Computed values

formula	space group	system	theory	enthalpy of formation [eV/atom]
BiSb3Se2Te4	No. 8	nanosheet, 1 ML	PBE+D3(BJ)	-0.14